Simulation summary

compound	symmetry	system	theory	atomic volume [A^3/atom]
Ag2Mg2SrBa	Cmmm	-	PET-MAD-S 1.6 (machine-learned potential)	30
InCuNiPd	Pmmm	-	r²SCAN	14
InPd3NiLu	R3m	-	PET-OMat-S (machine-learned potential)	17
Ni7PdPtMn3	Pmmm	at 6 GPa	PET-OMat-S (machine-learned potential)	12